DFT results

With r2SCAN+rVV10, we obtain for a freestanding Hf0.5Zr0.5O2 membrane with (110) faces and 6 cation layers, derived from the centrosymmetric Pbcn polymorph (indexed on a 5.0 × 5.7 × 5.2 Å cell, Hf and Zr in alternate planes, bare) (remark: not checked against measurements) a tensile (+) or compressive (−) surface stress along the cell's 5.21 Å axis of -2.91 N/m, an in-plane surface stress normal to the 5.21 Å lattice vector (positive = tensile) of -0.31 N/m and a shear surface stress along the 5.21 Å cell edge (absolute value) of 0.40 N/m. Calculations on a Ga atom (bonded to 5 O; 2.89 Å from the defect) at interstitial H (charge +1; as a hydroxyl; nearest metals Ga at 2.5 Å, Ga at 2.5 Å, In at 2.6 Å, Ga at 2.9 Å and Ga at 3.3 Å) in amorphous 1:2:1 indium-gallium-zinc oxide with HSE06 on r2SCAN geometries (remark: such values missed their lab check; a learned potential made the glass) yield a C_Q(⁷¹Ga) of -34.1 MHz.